Crystal & Theory & Remark & Dielectric constant (electronic part) & Total static dielectric constant \\
\hline
In0.38Al0.29Sn0.17Ga0.16Ox glass & r2SCAN+rVV10 & a learned potential made the glass & 3.84 & 13.8 \\
silicon zirconium boron oxynitride glass (Si0.81Zr0.1B0.09O1.521N0.29) & r2SCAN+rVV10 & a learned potential made the glass & 2.55 & 5.15 \\
Se0.81Ge0.19 glass & r2SCAN+rVV10 & a learned potential made the glass & 6.48 & 8.38 \\
amorphous Zn56Sn24Ga20 oxide & r2SCAN+rVV10 & a learned potential made the glass & 4.07 & 13.5 \\
amorphous B60N40 at 2.518 g/cm³ & r2SCAN+rVV10 & a learned potential made the glass & 6.29 & 9.84 \\
Si0.53B0.47Ox glass & r2SCAN+rVV10 & a learned potential made the glass; the cells have voids & 2.10 & 3.46 \\
Ti0.5Hf0.25La0.25Ox glass & r2SCAN+rVV10 & a learned potential made the glass & 4.69 & 23.6 \\
indium gallium tin oxide glass (Ga/(In+Ga+Sn) = 0.36, Sn/(In+Ga+Sn) = 0.16) & r2SCAN+rVV10 & a learned potential made the glass & 4.13 & 14.5 \\